| formula | system | method | remark | result |
|---|---|---|---|---|
| low-cristobalite SiO2(101) carrying 4.9 single (Q³) SiOH groups per 100 Å² | reaction O-Ge(OEt)3* + Se(SiMe3)2 → O-Ge(OEt)2(Se(SiMe3))* + SiMe3(OEt) (ligand swap with a co-reactant; following O-H* + Ge(OEt)4 → O-Ge(OEt)3* + EtOH; the grafted Ge is bonded to one O of the surface), simulation box cross-sectional area: 1.63 nm2 | HSE06-D3(BJ)//r2SCAN+rVV10 with a ωB97M-V cluster correction | not checked against measurements | energy barrier relative to the adsorbed reactants 1.43 eV; relative energy of the TS (separated reactants = 0) 0.60 eV; reverse barrier height measured from the adsorbed product state 1.74 eV; overall Ea (max. rise from any state to a later state, incl. desorption) 1.43 eV |
| Ge(110) surface with each topmost Ge atom bonded to one H atom | etch step (*Ge)(*GeH)GeF2 + HF(g) → (*GeH)GeF3 + *GeH (HF breaking the Ge-Ge back bond; once the site has reacted with 1 HF), simulation box with 1.36 nm² in-plane area | HSE06-D3(BJ)//r2SCAN+rVV10 with a ωB97M-V cluster correction | r2SCAN+rVV10 missed its lab check on barriers; a higher saddle may lie on the way | activation barrier relative to the adsorbed reactants 1.81 eV; relative TS energy (separated reactants = 0) 1.48 eV; ΔE‡_rev 2.05 eV |